Computed values

DFT-PBEsol predicts that In₂ZnLu (space group P4/mmm) has a magnetic moment per atom of 0.00 μB per atom. Boltzmann equation in PET-MAD (on a structure that the potential relaxed and DFT didn't) gives double perovskite ScLiK₂F₆ (temperature: 300) a thermal-conductivity-weighted median phonon mean free path at room temperature from the BTE with a machine-learning interatomic potential of 1.9 nm. DFT-r2SCAN predicts that BeIr₂LuB (space group P4/nmm) has a magnetic moment per atom of 0.00 μB per atom. DFT-PBEsol gives LiGa2Al2 (space group I4/mmm) a magnetic moment per atom of 0.00 μB per atom. DFT-r2SCAN predicts that LiBaCl3 (space group R-3c) has a volume of 23.8 Å³ per atom. DFT-HSE06 predicts that CsBr₂Cl (space group Pmc2₁) has a theoretical Eg of 3.30 eV. DFT-r2SCAN predicts that IrMoP (space group Pnma) has a volume of 13.8 Å³ per atom. an independent-particle absorption spectrum (r2SCAN, shifted to HSE06's gap) gives alpha-GeTe (space group R3m) (remark: by direct transitions alone, 0.20 eV above the indirect gap) a threshold energy hν for an absorption coefficient of 1 per micron of 1.00 eV. DFT-r2SCAN predicts that Cs2SiF6 (space group Fm-3m) has a theoretical min. direct gap of 8.09 eV. isotropic Eliashberg theory in PBEsol gives GaMo₂ScB₄ (space group P6̄m2) an isotropic Eliashberg Tc of 0.0 K. DFT-r2SCAN predicts that α-HgNa has an intermediate-to-maximum principal plasma frequency ratio of 0.98. DFT-r2SCAN predicts that LiMg2Ir (space group Fm-3m) has a flat-surface solar absorptance of 33 %, a negative of the ratio of the real to the imaginary part of the permittivity at 633 nm of 0.63, a spectral reflectance at 633 nm of 67 %, a light transmittance τv of a layer of thickness 10 nm under daylight illumination of 27 %, a variation of reflectance R with polarisation at 633 nm of 0 points and an intermediate-to-maximum principal plasma frequency ratio of 1.